DFT results

At the r²SCAN+rVV10 level, Rb2LiCuMg2Te3Se (P1) shows an incompressibility of 25 GPa. At the DD-r²SCANH with spin-orbit coupling level, Li<sub>6</sub>LaSb<sub>3</sub> (#166) shows an energy by which the lowest direct gap exceeds the band gap with the DD-r2SCANH functional of 0.66 eV. According to HSE, Pb2TiO4 (P42/mbc) has a theoretical energy gap of 2.63 eV. At the r²SCAN level, Ni<sub>2</sub>Al<sub>5</sub>Se<sub>2</sub> (#166) shows a formation energy per atom of -0.57 eV per atom. At the HSE level, Sr<sub>5</sub>O<sub>2</sub>(AsO<sub>4</sub>)<sub>2</sub> (#90) shows a theoretical energy gap of 3.79 eV. At the r²SCAN+rVV10 level, the (0 1 0) yttrium metaborate surface (#15) shows a surface energy of 0.83 J/m². At the r²SCAN+rVV10 level, Cs<sub>2</sub>MgHg<sub>2</sub>S<sub>4</sub> (#72) shows a formation energy per atom of -1.06 eV per atom. According to r²SCAN, Cd2OsO6 (P42/mnm) has a ρ of 7.22 g/cm3, a formation energy ΔE<sub>cp</sub> relative to the most competing phases of 80 meV per atom and an atomisation energy per atom of 4.08 eV per atom. According to r²SCAN, BaSc<sub>6</sub>Ge<sub>2</sub>N<sub>4</sub> (#123) has a mean atomic volume of 16.7 Å³ per atom. According to r²SCAN+rVV10, Rb<sub>2</sub>AgTbCl<sub>6</sub> (#225) has a mean atomic volume of 29.6 Å³ per atom. According to r²SCAN, RbSrBO<sub>3</sub> (#198) has a mean atomic volume of 19.1 Å³ per atom. According to r²SCAN, Sc<sub>3</sub>Fe<sub>5</sub>Co (#164) has an incompressibility of 130 GPa. At the r²SCAN level, RbHf<sub>4</sub>Ta<sub>2</sub>N<sub>9</sub> (#63) shows an incompressibility of 80 GPa. At the r²SCAN level, aluminium vanadate (#12) shows an incompressibility of 175 GPa. At the r²SCAN level, InV<sub>5</sub>O<sub>8</sub> (#12) shows a magnetic moment of 0.00 μB per atom. At the HSE level, Si<sub>6</sub>Se (#51) shows a theoretical energy gap of 0.17 eV.